LaYAl2O6 (R32, No. 155), neutral yttrium antisite on the lanthanum site (YLa), 40-atom host supercell, chemical potentials taken from the elemental phases by MACE-MPA-0+D3(BJ) (machine-learned potential) => formation energy E_f 0.23 eV
ordered Sb2Te1.5Se1.5 (P1, No. 1), neutral selenium vacancy defect (VSe) (site 3 of 3), cell size N_atoms = 30 by DFT-LDA => mean outward relaxation of the nearest neighbours around the defect -0.064 Å, maximum host-atom displacement 0.373 Å
Mg3SSe2 (P3m1), (11-20) surface, 8.3 Å film by MACE-MPA-0+D3(BJ) (machine-learned potential) => surface energy γ 0.66 J/m^2
Ba2Sn2Hf3ZrO12 (Cm, No. 8) by GGA-PBEsol => CBM effective mass 0.77 m_0